Calculated properties

Q: What does LDA give for ordered ZnSe0.75S0.25 (No. 215) (remark: doubtful: it includes the strain energy of another functional's geometry)?
A: The formation energy referenced to the F-43m phases of ZnSe and ZnS is 7.456 meV per atom.